## Cs5RbBr6 in P2/m, -1.6% uniaxial strain along [100]
PW91 results
atomic volume: 40.0 Å³/atom

## Ba2ErNi3O8 in P4/mmm
PBE+U results
atomic volume: 12.7 Å³/atom